DFT results

15R-silicon carbide; G0W0 from r²SCAN, before the exciton; computed G0W0 band gap without excitonic effects 3.20 eV
Y2AlN3 (space group #15); hybrid DFT (HSE06); computed minimum direct energy gap 2.90 eV; computed Eg (with SOC) 2.67 eV
NdNi4In (space group #216); DFT (r2SCAN); modulus of rigidity 48 GPa; E-modulus 130 GPa
CaPd4Au8 (space group #139); DFT (r2SCAN); formation energy -0.3 eV/atom
NiPd2Si6 (space group #164); DFT (r2SCAN); volume per atom 15 Å^3/atom
Mg10(CN2)9Cl2 (space group #164); r²SCAN+rVV10; theoretical density 2.48 g/cm³; decomposition energy ΔEd (compound minus competing phases) 13 meV atom⁻¹; cohesive energy 5.42 eV/atom
Co2B (dicobalt boride) (space group #140), H interstitial defect; DFT (r2SCAN); single-atom hydrogen binding energy in the host -0.67 eV; partial atomic volume of a single added H atom 2.3 Å3; H-induced change in net cell magnetic moment (one atom added) -0.41 μB; net moment loss −ΔM on addition of one H atom 0.41 μB
SbTeSe (space group #2); r²SCAN+D4; theoretical density 5.88 g/cm³
Na2La7 (space group P-3m1); r²SCAN+rVV10; net magnetization 0.0 μB per atom
Ti7TeO16 (space group #8); DFT (PBEsol); computed bandgap energy 1.3 eV
(011)-oriented Cs3W2Si2N8 surface (space group #25); DFT (r2SCAN) (remark: perhaps lowered by a distortion); surface energy 0.9 J/m2
ZrSnO3 (space group #14); hybrid DFT (HSE06); computed bandgap energy 3.0 eV